Computed values

reactant complex of the gas-phase reaction Ru(chd)(CO)2 + C6H5OH → RuH(OC6H5)(chd)(CO)2, singlet; second reactant: a molecular model of a phenolic hydroxyl; surface modeled: an oxidised carbon mask, or a resist; chd: 1,3-cyclohexadiene | PBE0-D3(BJ)//ωB97X-D3(BJ) (remark: not checked against measurements) | relative enthalpy at 298 K (vs. separated reactants) -71.7 kJ/mol
intermediate complex in the ligand exchange TiCl4 + BH3 → TiHCl3 + BH2Cl in the gas phase, singlet spin state, old bonds retained alongside the new | ωB97M-V//ωB97X-D3(BJ) (remark: not checked against measurements) | relative enthalpy at 298 K (vs. separated reactants) -55.3 kJ/mol
reactant complex of the gas-phase oxidative addition Ru(chd)(CO)2 + HI → RuH(chd)I(CO)2, singlet; chd: 1,3-cyclohexadiene | PBE0-D3(BJ)//ωB97X-D3(BJ) (remark: not checked against measurements) | relative enthalpy at 298 K (vs. separated reactants) -67.2 kJ/mol
the reactant complex of the gas-phase oxidative addition Mo(CO)5 + H2O → MoH(OH)(CO)5, singlet | PBE0-D3(BJ)//ωB97X-D3(BJ) (remark: not checked against measurements) | relative enthalpy at 298 K (vs. separated reactants) -74.7 kJ/mol